First-principles data

## 4H-SiC in P63mc, (10-10) surface, 10.7 Å film, hydrogen-capped
DFT-PBE results
E_vac − E_VBM: 5.0 eV

## cubic CaMg3Se4 in #221
DFT-r2SCAN results
mean atomic volume: 22 Å³ per atom

## rhombohedral Ag2Al5 in #166, neutral Al vacancy (site 1 of 3), 28-atom host supercell
DFT-PBEsol results
mean outward relaxation of the nearest neighbours around the defect: -0.026 Å
displacement d_max of the most displaced host atom: 0.067 Å

## monoclinic InAlTe3 in #8, two-dimensional crystal, 1-layer-thick film
DFT (LDA) results
remark: doubtful: it includes the strain energy of another functional's geometry
ΔHf: -0.2 eV atom⁻¹

## tetragonal Zr2GeSiO8 in #82, neutral O vacancy (next to 1 Si), 24 atoms per supercell, pure elements as reference
MACE-MPA-0 (machine-learned potential) results
energy of formation: 5.6 eV

## orthorhombic Sc2Pt3Si2 in #55
DFT (LDA) results
density of states within about 0.4 eV of the Fermi energy: 0.243 states/eV per atom

## hexagonal Na3Ba3Bi2P in #174
DFT-PBEsol results
mean atomic volume: 33 Å³ per atom

## CdHgZn2S4 in Cm, (010) surface, 9.9 Å film
PET-MAD-S 1.6 (machine-learned potential) results
specific surface energy: 0.3 J/m2

## Ta3NbN4 in Cmm2, neutral Nb vacancy, 32-atom cell
rev-vdW-DF2 results
calculated ε(lowest unoccupied) − ε(highest occupied): 0.000 eV

## trigonal Fe2PtNi9 in #164
EAM (force field) results
arithmetic mean of the Voigt and Reuss shear moduli: 72.82 GPa
VRH-averaged elastic modulus E: 192.7 GPa
elastic stiffness c11: 312.6 GPa
elastic stiffness c12: 132.6 GPa
elastic stiffness c13: 103.5 GPa
elastic stiffness c33: 332.5 GPa

## (0 1 0)-oriented monoclinic ordered Sc0.75In0.25N surface in #11, 8.1 Å thin film
PET-OMat-S (machine-learned potential) results
specific surface energy: 2.3 J/m2

## (11-20)-oriented hR6-CaSi2 surface, 3.8 Å thin film
DFT-r2SCAN results
vacuum work function: 3.6 eV

## rhombohedral KBiO3 in #148
mBJ results
remark: doubtful
orientationally averaged effective hole mass (harmonic average): 6.936 m_e

## rhombohedral K2SeBr3Cl3 in #166
SevenNet-l3i5 (machine-learned potential) results
remark: doubtful: it includes the strain energy of another functional's geometry
ΔHf: -1.0 eV atom⁻¹

## monoclinic InAl3As3Sb in #8
DFT-PBEsol results
average bond length from Al to its 4 closest atoms: 2.525 Å

## Sb8S6TeSe5 in Pm
DFT-r2SCAN results
orientationally averaged effective hole mass (harmonic average): 1.136 m_e

## monoclinic ScCu2InO4 in #12
MACE-MPA-0 (machine-learned potential) results
lowest zone-centre optic mode frequency (negative when imaginary): 80.60 cm⁻¹

## (1 0 0)-oriented orthorhombic Ag2NiSn surface in #31, 9.1 Å thin film
DFT-PBEsol results
vacuum work function: 4.6 eV

## Hf3C2N in I4/mmm, (110) surface, 9.1 Å film
DFT-r2SCAN results
remark: doubtful: it includes the strain energy of another functional's geometry
specific surface energy: 1.7 J/m2

## monoclinic ordered Ta0.5Nb0.5P2 in #8
PET-OMat-S (machine-learned potential) results
mean atomic volume: 16 Å³ per atom

## PdSeS in P21/c
DFT-PBEsol results
min. internuclear distance: 2.082 Å

## BaAlBTiO6 in R3
DFT-PBE results
mean atomic volume: 14 Å³ per atom

## monoclinic Ga2NbSbO8 in #8, neutral O vacancy (site 8 of 8), 36 atoms per supercell, pure elements as reference
DFT (LDA) results
remark: doubtful: it includes the strain energy of another functional's geometry
energy of formation: 5.7 eV

## MgAg2Cd in Fm-3m, neutral Mg vacancy, 32-atom cell
r²SCAN+rVV10 results
density of states within about 0.4 eV of the Fermi energy: 0.277 states/eV per atom